WVO4 (tungsten vanadium oxide) (Cmmm), opposite spins on successive (001) layers by vdW-DF2 => electronic density of states near the Fermi level (within about 0.4 eV) 0.585 states/eV per atom, maximum local spin moment 1.651 Bohr magnetons, energy relative to the solution obtained from ferromagnetic initial spins 28.83 meV per V atom
SnPt3SSe7 (P3m1) by DFT (LDA) => electronic density of states near the Fermi level (within about 0.4 eV) 0.235 states/eV per atom
HfZr5N6 (hafnium zirconium nitride) (P-6m2), under biaxial strain of +2% in the (10-10) plane by WC => electronic density of states near the Fermi level (within about 0.4 eV) 0.304 states/eV per atom
ZrHf7Si8 (zirconium hafnium silicide) (Pmmm) by WC => electronic density of states near the Fermi level (within about 0.4 eV) 0.521 states/eV per atom
Pt2HgSe3 (platinum mercury selenide) (P-3m1) by SCAN => electronic density of states near the Fermi level (within about 0.4 eV) 0.179 states/eV per atom
Nb4CN3 (Pmm2), +3.38% [100]/[001] shear strain by DFT-PBE => electronic density of states near the Fermi level (within about 0.4 eV) 0.322 states/eV per atom, elastic strain energy 7.712 meV per atom, shear stress 6.482 GPa
Fe2GeS4 (Fd-3m), +1.6% biaxial strain in the (001) plane by RPBE => electronic density of states near the Fermi level (within about 0.4 eV) 0.526 states/eV per atom
Sn4Ge3Si5 (Cm), (010) in-plane biaxial strain of +2%, no out-of-plane cell relaxation by DFT (LDA) => electronic density of states near the Fermi level (within about 0.4 eV) 0.071 states/eV per atom, elastic strain energy 9.034 meV per atom, average in-plane stress (tensile positive) 2.688 GPa
CoNi3Si2 (Pmc21), +3% shear strain between [100] and [010] by DFT (LDA) => electronic density of states near the Fermi level (within about 0.4 eV) 0.493 states/eV per atom, elastic strain energy 2.759 meV per atom, shear stress 2.869 GPa
TiNbSi4 (titanium niobium silicide) (Pmma), (001) in-plane biaxial strain of -4.5%, no out-of-plane cell relaxation by DFT-PBEsol => electronic density of states near the Fermi level (within about 0.4 eV) 0.318 states/eV per atom, elastic strain energy 90.27 meV per atom, average in-plane stress (tensile positive) -25.05 GPa
TiMoN2 (titanium molybdenum nitride) (P-6), [11-20] axis strained uniaxially by -1% by DFT-r2SCAN (remark: doubtful) => electronic density of states near the Fermi level (within about 0.4 eV) 0.206 states/eV per atom
Ba3RuTi2O9 (P4/mmm) by LAK (remark: doubtful) => electronic density of states near the Fermi level (within about 0.4 eV) 0.097 states/eV per atom, maximum local spin moment 1.385 Bohr magnetons